DFT results

According to HSE, Ta2SiP (#99) has an average volume per atom of 15.4 Å3/atom.

According to GGA-PBEsol, Hf2ZrTa3Mn6 (#65) (remark: doubtful: it relaxed to a cell whose proportions differ from the given one's by over 8%) has a calculated band gap of 0.00 eV.

According to HSE, Mg6ZnSi (#200) has an incompressibility of 46 GPa.

At the DFT-LDA level, Sr3TiAl2O9 (#164) shows a DOS within ~0.4 eV of E_F of 0.559 states/eV per atom.

According to r²SCAN, ZrVGa (#129) has an E_form of -0.45 eV per atom.

At the evGW0@r2SCAN level, Ba3Hf2O7 (I4/mmm) (+1.5% biaxial strain in the (100) plane) shows a calculated smallest valence-to-conduction band gap at the same k-point of 5.168 eV.

According to r2SCAN+rVV10, Hf2PtSe4Te2 (#156) has an incompressibility of 35 GPa.

According to TM, Nb3MoRu2 (P4/mmm) has an E_form of -0.23 eV per atom.